Simulation summary

Compound, Space group, measured, Functional, c-axis coefficient of thermal expansion αc at 300 K calculated with PBEsol [ppm/°C]
ErPO4, I41/amd, "linear thermal expansion coefficient 6 10⁻⁶/K (zircon, 293 to 1273 K, dilatometer)", "PBEsol, quasi-harmonic to first order", 6.0